compound	symmetry	system	functional	remark	result
NiAl (nickel monoaluminide)	Pm-3m	randomly distributed substitutional Ge on Al sites, c = 11.8/100 per lattice site, or 24% relative to Al sites only, static ions, directional average	r2SCAN + Kubo-Greenwood on PBEsol geometries	-	ρ_res 6.5 μΩ-cm; concentration-normalised residual resistivity of the defects 0.55 μΩ cm per % of sites
bilayer of H-WSeTe (Te-W-Se from the bottom) on H-WSeTe (Se-W-Te from the bottom) in AbA BcB stacking	-	anion positions in capital letters, lowest atomic plane first	rev-vdW-DF2	not checked against measurements; sensitive to the choice of valence shells	spacing of the atomic planes bounding the van der Waals gap 3.560 angstrom
zinc-blende ZnS	-	copper dopant on a zinc site	r²SCAN	-	unpaired electron count at charge 0 1; unpaired electron count at charge -1 0.0
gas-phase dissociative electron attachment e⁻ + NiMe2(tmeda) → NiMe2⁻ + tmeda	-	tmeda: tetramethylethylenediamine	B2GP-PLYP-D3(BJ)//ωB97X-D3(BJ)	not checked against measurements; spin-contaminated	0 K thermochemical limit for the reaction 0.55 eV
aqueous cleavage of the Si-P bond of Si(OH)3-PH2 (a cluster model of phosphorus-doped silicon) by HF	-	3 added explicit waters, c(etchant) = 1 mol/L, along the associative path	ωB97M-V/C-PCM//B3LYP-D4	this method missed its lab check	Δ‡G at 25 °C (greatest increase from the reactants or any preceding local minimum) 70.7 kJ/mol; log10 of the reaction rate per bond in 1/s from the Eyring equation at 25 °C with 1 M etchant 0.4
t-HfO2 (101) slab in vacuum (P42/nmc, 8 cation layers)	-	planes indexed using lattice constants 3.6, 3.6, 5.2 Å, after adsorption of 4 H2O on each face of the 45 Å² cell	r2SCAN+rVV10	the same calculation in HSE06 missed its lab check; it may have no barrier to the lower form; sensitive to the arrangement of H; only metastable; the k-mesh can miss a band edge	ionization energy (IE) from the bulk VBM to the mean vacuum level of the two faces 5.69 eV
gaseous SiF2(NMe2)	-	name: (dimethylamido)difluorosilicon	G0W0@ωB97X-D3(BJ)//ωB97X-D3(BJ)	not checked against measurements	binding energy of the occupied level numbered 7 from the HOMO, degenerate sets counted once 15.2 eV; binding energy of the occupied level numbered 8 from the HOMO, degenerate sets counted once 15.5 eV; binding energy of the occupied level numbered 9 from the HOMO, degenerate sets counted once 15.7 eV; binding energy of the occupied level numbered 10 from the HOMO, degenerate sets counted once 16.1 eV; binding energy of the occupied level numbered 11 from the HOMO, degenerate sets counted once 16.2 eV; binding energy of the occupied level numbered 12 from the HOMO, degenerate sets counted once 16.3 eV
HfZrO4 (HZO)	Cmmm	platinum dopant on a zirconium site	r²SCAN	the spin is unsure	unpaired electron count at charge +2 2; unpaired electron count at charge +1 1; unpaired electron count at charge 0 0.0; unpaired electron count at charge -1 1; unpaired electron count at charge -4 0.0; μ_Pt in the PAW sphere at defect charge state q = +2 0.62 Bohr magnetons